Simulation summary

m-HfO2, Ni_i, charge +3, spin 1/2, about C1 symmetry, nucleus: Hf with 7 O at 2.02 to 2.23 Å and 1 Ni at 2.56 Å, 2.56 Å from the atom with the most spin; DD-PBE0 on HSE06 geometries (remark: hardly checked against measurements for such a metal; the isotropic part lacks core polarization); isotropic hyperfine coupling constant of ¹⁷⁷Hf -3.11 MHz; ¹⁷⁷Hf anisotropic hyperfine parameter b (A∥ = a + 2b) -0.39 MHz